First-principles data

1. Gd2AuAl6Si4 [R-3m]: r²SCAN (remark: metallic, and in good metals electrons carry most of the heat) ratio of bulk modulus to shear modulus 1.74, speed of sound (longitudinal) 5.55 km/s, vt 3.16 km/s, vm 3.52 km/s, Debye temperature θD 387 K, minimum lattice thermal conductivity 0.90 W/mK
2. Mg2YLiS4 [P2/m, no. 10]: HSE calculated bandgap 2.7 eV
3. Pd8Fe2Zr [C2/m, no. 12]: r²SCAN first-neighbor distance r(Fe–Pd) 2.60 Å, first-neighbor distance r(Zr–Pd) 2.72 Å
4. AlAuZr [P6_3mc, no. 186]: r²SCAN 450 nm reflectance 55 %, 550 nm reflectance 53 %, 633 nm reflectance 52 %, 650 nm reflectance 53 %
5. Ti4PdIn [P4/mmm]: r²SCAN wavelength of the reflectance dip 420 nm, reflectance at the dip minimum 46 %
6. BiK2CsI6 [R3, no. 146]: r²SCAN+rVV10 energy above the convex hull 63 meV per atom, energy of cohesion 2.59 eV/atom, mass per unit volume 3.96 g cm⁻³, heat of formation with spin-orbit effects included -1.160 eV/atom
7. ScKTeSe [R3m, no. 160]: r²SCAN with spin–orbit coupling VB spin splitting 0.00 meV, conduction-electron spin splitting 0.00 meV
8. Y2Pt4Zn3Al [P-4m2]: r²SCAN Y 4d orbital occupancy per atom 2.0, centroid of the occupied Y 4d PDOS (EF = 0) -2.90 eV, Pt 5d orbital occupancy per atom 9.2, centroid of the occupied Pt 5d PDOS (EF = 0) -3.58 eV, Zn 3d orbital occupancy per atom 9.9, centroid of the occupied Zn 3d PDOS (EF = 0) -7.44 eV
9. ZnPtSrSi2 [I-4m2, no. 119]: r²SCAN free-carrier plasma energy without interband screening 4.96 eV, ħω of the lowest plasmon 15.32 eV, solar absorptance at zero transmittance 47 %, daylight transmission at 10 nm thickness 33 %, width of the photon-energy range with hyperbolic dispersion 0.00 eV, mean imaginary dielectric constant ε₂ due to interband transitions at wavelengths of 800 to 2500 nm 21
10. SnGa3Pd12 [P4/mmm, no. 123], 119Sn Mössbauer spectrum: r²SCAN isomeric shift of Sn referred to CaSnO3 or SnO2 1.66 mm/s, nuclear quadrupole splitting of Sn -0.07 mm/s, Vzz at the Sn nucleus 0.80 ×10²¹ V/m², ηQ(Sn) 0.00
11. AgRuSr2N [P4/mmm, no. 123]: r²SCAN ratio of absorption cross-section to particle volume for a small sphere suspended in water at wavelengths of 400 to 700 nm 30 μm²/μm³, ratio of absorption cross-section to particle volume for a small sphere suspended in water at wavelengths of 700 to 1350 nm 7.2 μm²/μm³
12. Hg3Cs2Se4 [Ibam, no. 72]: r²SCAN+rVV10 bulk modulus B 25 GPa
13. PtZnTeO6 [P4_2nm, no. 102]: HSE calculated bandgap 2.2 eV
14. Ru3MoY2 [R-3m, no. 166]: r²SCAN L* 83, a* (CIELAB colour) -1, b* 0.00, CIELAB chroma C* 1
15. CoCu2F8 [P-1, no. 2]: r²SCAN+U+rVV10 stiffness matrix element C45 9.2 GPa, stiffness matrix element C46 5.8 GPa, stiffness matrix element C56 21.0 GPa
16. RbPtH2Cl8 [P-1]: HSE largest sphere-integrated Cl moment magnitude 0.34 μB